{"formula": "GaP grown in a hydrogen ambient (10^−3.5 bar, 480 °C, anion share 0.8) with Be at a doping level of 10^18.1 cm⁻³ and given a post-growth anneal at 350 °C", "xc": "VASP (PBEsol)", "log₁₀ of the valence-band hole concentration in cm⁻³": 18.00, "chemical-potential supersaturation [eV]": -0.155}
{"formula": "RhTe", "sg": "R-3m, #166", "xc": "r2SCAN meta-GGA", "volumetric mass density [g/cm^3]": 8.56, "cohesive energy [eV/atom]": 4.02, "electronic density of states at the Fermi level N(E_F) [per eV per atom]": 0.66}
{"formula": "SrHfS3", "sg": "Pm-3m, #221", "case": "(100) face", "xc": "r2SCAN meta-GGA", "remark": "perhaps lowered by a distortion", "surface energy per unit area [J/m2]": 0.5}
{"formula": "Ca2Al6O11", "sg": "P4_2/mnm, #136", "case": "neutral missing calcium atom", "xc": "r2SCAN meta-GGA", "net magnetic moment of the vacancy supercell relative to the pristine supercell [μB]": 0.00}
{"formula": "PbInBr3", "sg": "Cmcm, #63", "xc": "HSE06 hybrid DFT", "calculated E_g [eV]": 2.6}
{"formula": "WS2 grown in a hydrogen ambient (10^−3.5 bar, 800 °C, anion share 0.7) with Ta at a doping level of 10^20.7 cm⁻³ and given a post-growth anneal at 425 °C", "xc": "VASP (PBEsol)", "remark": "hydrogen from H2 or its compound with the anion, whichever gives it the lower chemical potential; an upper limit", "log₁₀ of the charge carried by compensating defects in e per cm³": 12}
{"formula": "AlSbO4", "sg": "I4_1md, #109", "xc": "r2SCAN meta-GGA", "volumetric mass density [g/cm^3]": 5.76, "energy relative to the most stable decomposition products [meV/atom]": -110, "cohesive energy [eV/atom]": 5.23}
{"formula": "TmCuPb", "sg": "P6_3mc, #186", "xc": "r2SCAN meta-GGA", "remark": "4f levels left out", "calculated E_g [eV]": 0.0}